Simulation summary

HSE06 ΔSCF on r²SCAN+rVV10 geometries run on amorphous SiO2 with 4.1 OH groups/nm², C atom (in C12H33HfN4; bonded to 3 H and C; C-C 1.52 Å) of reacted Hf(NEtMe)4 (turned into C12H33HfN4 (with H from the slab, on O)), at a coverage of 0.69/nm² (remark: its lab check passed, but had no case like this; one small patch, and a learned potential made the glass; the surface is metastable, as it has a lower form; other products may be lower) finished: C 1s BE (vs. E_vac of the adsorbate-free surface, one-point calibration to experiment) = 290.16 eV
PBEsol ΔSCF on r²SCAN+rVV10 geometries run on bare, unpassivated (0001) surface of the α polymorph of Al2O3, C atom (in C4H10Ga; bonded to 2 H, C and Ga) of reacted GaEt3 (split into C4H10Ga (on Al and O) and C2H5 (on Al)), at a coverage of 0.73/nm² (remark: its lab check passed, but had no case like this; other products may be lower) finished: C 1s BE (vs. E_vac of the adsorbate-free surface, one-point calibration to experiment) = 289.84 eV
PBEsol ΔSCF on r²SCAN+rVV10 geometries run on Mo(110) (clean surface), C atom (in C6H13S; bonded to 2 H, C and S) of reacted HexSH (split into C6H13S (on Mo) and H (on Mo)), at a coverage of 0.89/nm² (remark: its lab check passed, but had no case like this; other products may be lower) finished: C 1s core-electron binding energy (CEBE) from EF on a scale anchored to one measured line = 284.97 eV
RPBE ΔSCF on r²SCAN+rVV10 geometries run on bare (110) face of RuAl, C atom (bonded to H, C and 2 Co) of intact adsorbed dicobalt hexacarbonyl tert-butylacetylene, at a coverage of 1.00/nm² (remark: its lab check passed, but had no case like this; at best metastable, as a reacted form is lower) finished: C 1s core-electron binding energy (CEBE) from EF on a scale anchored to one measured line = 283.52 eV
RPBE ΔSCF on r²SCAN+rVV10 geometries run on Ir(111)-(2×2) with 0.25 ML of O in fcc sites, C atom (in CH3; bonded to 3 H, and to O of the surface) of reacted AlMe2Cl (split into CH3AlCl (on Ir and O) and CH3 (on O)), at a coverage of 0.98/nm² (remark: its lab check passed, but had no case like this; other products may be lower) finished: C 1s core-electron binding energy (CEBE) from EF on a scale anchored to one measured line = 285.45 eV
PBEsol ΔSCF on r²SCAN+rVV10 geometries run on OH-terminated m-HfO2(-111) (terminal OH: 2.3 nm⁻², bridging OH: 2.3 nm⁻²), C atom (in C6H17HfN2O; bonded to 2 H, N and C; one of 2 alike) of the adsorbed product of the step O-Hf(NEtMe)3* + H2O → O-Hf(NEtMe)2(OH)* + HNEtMe (earlier: Hf(NEtMe)4 binds at O-H and loses NEtMe as HNEtMe), at a coverage of 0.76/nm² (remark: its lab check passed, but had no case like this; the product may have lower forms) finished: C 1s BE (vs. E_vac of the adsorbate-free surface, one-point calibration to experiment) = 290.76 eV
PBEsol ΔSCF on r²SCAN+rVV10 geometries run on Ru(0001) fully covered with fcc-site H, C atom (in C4H10AlO; bonded to H, O and 2 C) of reacted AlMe2(OiPr) (split into C4H10AlO (on Ru) and CH4 (with H from the slab, with no bond to the surface)), at a coverage of 0.99/nm² (remark: its lab check passed, but had no case like this; other products may be lower) finished: C 1s core-electron binding energy (CEBE) from EF on a scale anchored to one measured line = 285.97 eV
PBEsol ΔSCF on r²SCAN+rVV10 geometries run on H-terminated Si(100)-(2×1) (one H per dimer atom), C atom (in CH3O; bonded to 3 H and O) of reacted HCHO (turned into CH3O (with H from the slab, on Si)), at a coverage of 0.85/nm² (remark: other products may be lower) finished: C 1s BE (vs. E_vac of the adsorbate-free surface, one-point calibration to experiment) = 290.79 eV
PBEsol ΔSCF on r²SCAN+rVV10 geometries run on β-Si3N4(0001) (6.0 NH2/nm², 6.0 NH/nm²), C atom (bonded to 3 H and Al) of intact adsorbed AlMeCl2, at a coverage of 0.67/nm² (remark: its lab check passed, but had no case like this) finished: C 1s BE (vs. E_vac of the adsorbate-free surface, one-point calibration to experiment) = 287.50 eV
r²SCAN ΔSCF on r²SCAN+rVV10 geometries run on bare TiSi2 (001) substrate (C54 phase), C atom (in C4H10Ga; bonded to 2 H, C and Ga, and to Ti of the surface) of reacted GaEt3 (split into C4H10Ga (on Si and Ti) and C2H5 (on Si and Ti)), at a coverage of 0.64/nm² (remark: its lab check passed, but had no case like this; the thin slab distorts; the surface is metastable, as it has a lower form; other products may be lower) finished: C 1s core-electron binding energy (CEBE) from EF on a scale anchored to one measured line = 284.59 eV